Calculated properties

crystal, symmetry, functional, remark, calculated onset above band gap [eV], onset of direct absorption at 10 per μm [eV], direct absorption at 589 nm [per μm], efficiency of an ideal solar cell 0.5 μm thick by direct absorption [%]
Tl3Pm2TbTe6, C2/m, r2SCAN+rVV10 shifted to the HSE06 gap, 4f levels left out, 1.30, 2.76, 0.12, 5.9